DFT results

Calculations on GaSb [#216] ((100) biaxial tension, equal in-plane strains, zero out-of-plane normal stress) with DFT (PBEsol) (remark: not checked against measurements) yield an ideal biaxial strength (first maximum of the true stress) of 5.72 GPa and a nominal equibiaxial strain at the stress maximum of 12 %. Calculations on Ru [#225] ((111) biaxial tension, equal in-plane strains, zero out-of-plane normal stress) with RPBE (remark: not checked against measurements; in r2SCAN an instability sets in before the peak) yield an ideal biaxial strength (first maximum of the true stress) of 39.1 GPa and a nominal equibiaxial strain at the stress maximum of 14 %.